Calculated properties

ordered ScAgTiSe2.5S1.5 [#8] | HSE | computed E_g: 0.36 eV
Ge1 Mg2 Se4 (101) surface [#121], 5.2 Å film | r²SCAN | computed E_g: 2.67 eV [lab value: bulk Ge1 Mg2 Se4 (orthorhombic, Pnma): band gap = 2.02 eV (single crystal)]
Cr1 Cu3 Pd3, (0001) film, about 11 Å thick (on the ordered crystal's own axes), with V for the outermost Cr | HSE | computed E_g: 0.00 eV
Pd1 Sn1, (110) film, about 10 Å thick | r²SCAN | computed E_g: 0.00 eV
Cl4 Cs2 F2 Mn1 (100) surface [#139], 10.3 Å film | HISS | computed E_g: 2.12 eV
Au2 La8 Pt1 (110) surface [#12], 15.0 Å film | HSE | computed E_g: 0.00 eV
Pt2 Si3 Ta1 (110) surface [#26], 10.0 Å film | HSE | computed E_g: 0.00 eV
Cu1 Hf1 Si2 [#129] | HSE | computed E_g: 0.00 eV
CoNi2Cu2 [P-3m1], (10-10) surface, 8.6 Å film | r²SCAN | computed E_g: 0.00 eV
ordered Cd0.5Hg0.5VO3 [#1] | HSE06+D3(BJ) | computed E_g: 1.53 eV
Bi7 S12 Sb1 [#6] | M06-2X | computed E_g: 4.27 eV
Rb2AgCl7 [C2/m], (100) surface, 10.0 Å film | r2SCAN+rVV10 | computed E_g: 0.97 eV
Rh5 W4 Zn1 [#123] | HSE | computed E_g: 0.00 eV
Cs1 Se2 Te1 Tl1 (001) surface [#12], 9.0 Å film | GGA-PBEsol | computed E_g: 0.00 eV
Bi3SbP4S4 [P1] | HSE06+D3 | computed E_g: 1.44 eV
Ca1 Rh1 Sn2, (001) film, about 15 Å thick, with Pb for the outermost Sn | HSE | computed E_g: 0.00 eV
As1 Sc4 Se2 Te2 [#12] | r2SCAN+SOC | computed E_g: 0.00 eV
Ba1 La1 Ni1 O6 Ru1 (100) surface [#82], 5.5 Å film | r2SCAN+rVV10 (remark: doubtful: the run may have ended in a false, metastable or unconverged electronic or spin state) | computed E_g: 0.63 eV
ordered W0.2Mo0.8S0.8Se1.2 [#8], sheet, 2 layers | rVV10 | computed E_g: 1.06 eV
Rh2Pt [I4/mmm], (101) surface, 10.5 Å film | HSE | computed E_g: 0.00 eV
Ir5 Ru1 [#65] | HSE | computed E_g: 0.00 eV
Au3 V1 (100) surface [#129], 4.7 Å film | GGA-PBEsol | computed E_g: 0.00 eV
Hf1 Pt2 S6 [#148] | rVV10 | computed E_g: 1.12 eV
CrB-type MnB (001) surface, 8.8 Å film | HSEsol | computed E_g: 0.00 eV [lab value: bulk MnB (Pnma): band gap = 0 eV (a metal, no gap)]